- hydrogen interstitial defect in a-In-Ga-O, In/Ga = 1/5, charge +1, hydroxyl configuration, O coordinated to Ga at 1.85 Å and In at 2.12 Å, second-nearest O to H at 1.54 Å: r²SCAN (remark: a learned potential made the glass; this method's wavenumbers just missed their lab check) calculated harmonic O-H stretch frequency 2653 cm^-1, O-H bond length 1.019 Å, QB(H) 0.63 e
- gaseous Zr(N(SiH3)2)(N(CH3)2)3: ωB97X-D3(BJ) μ 2.61 D
- loss of the CH3C(O)CHC(CH2)O ligand from Rh(CH3C(O)CHC(CH2)O)* to the Rh(211) surface, leaving Rh*: rev-vdW-DF2 (remark: this method missed its lab check; the barrier may be far too high, as the path may not begin at the reactant's lowest pose) activation energy from the adsorbed reactant 1.07 eV
- Hf0.5Zr0.5O2:Al (Pca2₁, 6.25% cation-site substitution, 1.56% of O sites vacant for charge balance), (001) thin film, in-plane biaxial strain -1%, one Hf15Zr15Al2O63 quasirandom supercell, homogeneous ferroelectric switching with the path passing through the tetragonal polymorph: r²SCAN (remark: not checked against measurements; the tetragonal structure is distorted) transition-state energy for polarization switching, relative to the initial polar state 53.6 meV per formula unit, ΔE between final and initial polarization states, E_final − E_initial, with dopants kept on their original sites 39.4 meV per formula unit, Ps = ΔP/2 along the c axis 45.6 μC/cm2